With HSE06, we obtain for trigonal Cr<sub>2</sub>InCl<sub>6</sub>(11-20) (P-31m) (9.3 Å film) a net magnetic moment μ of 0.78 μ_B/atom.

With r²SCAN, we obtain for a (100) film of Fe2CoPdNi2 (about 11 Å thick (on the ordered crystal's own axes), with Au for the outermost Ni) a net magnetic moment μ of 1.52 μ_B/atom.

Calculations on the (11-20) surface of SrRuOsO6 (P312) (7.9 Å film) with mBEEF (remark: doubtful) yield a net magnetic moment μ of 0.15 μ_B/atom.

Calculations on rhombohedral Tl<sub>2</sub>MnSnBr<sub>6</sub> (R-3) with PBEsol+SOC yield a net magnetic moment μ of 0.50 μ_B/atom.